Computed values

compound  case  functional  remark  change in the mean binding-energy difference O 1s less Ga 2p (relative to crystalline β-Ga2O3) [eV]  change in the mean binding-energy difference O 1s less Zn 2p (relative to crystalline ZnO) [eV]
a-GaZnO (Ga:Zn = 2:1)  defect-free, quenched sample 4  LAK ΔSCF on r2SCAN geometries  such values missed their lab check; a learned potential made the glass  -0.03  -0.10
a-GaZnO (Ga:Zn = 1:2)  defect-free, quenched sample 7  r2SCAN ΔSCF  such values missed their lab check; a learned potential made the glass  -0.21  -0.31